According to GGA-PBEsol, Fe8Co4PbGe3 (iron cobalt lead germanide) (P-43m, #215) has a density of states within about 0.4 eV of the Fermi level of 0.726 states/eV per atom, a spin polarisation near the Fermi level of -12.60 %, a shear modulus (Hill average) of 78.03 GPa, a Young's modulus (Hill average) of 208.0 GPa, an elastic constant C11 of 257.9 GPa and an elastic constant C12 of 182.1 GPa.

According to optB88-vdW, NbWS4 (P2/m) has a density of states within about 0.2 eV of the Fermi level of 0.530 states/eV per atom.

At the r²SCAN+D3(BJ) level, silicon tetrachloride (I-43m, #217) (at 1.5 GPa) shows an electron effective mass of 0.83 m_e.

According to r²SCAN+D3(BJ)+SOC, C5H3Cl2HgI2P (C2/c, #15) has a calculated smallest direct gap of 2.350 eV.

According to GLLB-SC, KC2N2I (C2/m, #12) has a calculated band gap of 6.9 eV.

At the GW (G0W0@PBEsol) level, dinickel silicide (Fm-3m, #225) shows a density of states within about 0.2 eV of the Fermi level of 0.704 states/eV per atom and a mean Fermi velocity of 3.932 10⁵ m/s.

At the PET-OMAD-S (machine-learned potential) level, intermetallic Mg4IrPtAl2 (P-6m2, #187) (at 4 GPa) shows a volume of 17 Å³/atom.

At the PET-OMat-S+D3(BJ) (machine-learned potential) level, Ga6AlAs6Sb (R3m) (-3% biaxial strain in the (11-20) plane) shows an energy relative to the unstrained cell of 18.06 meV/atom and a mean in-plane stress, positive in tension of -4.131 GPa.